Calculated properties

r2SCAN+rVV10 run on AlN(10-10), with one OH on each top Al and one H on each top N, reaction O-H* + InMe3 → O-InMe2* + CH4 (first ligand exchange), 0.93 nm² cell finished: length of the new In-O bond in the product = 2.32 Å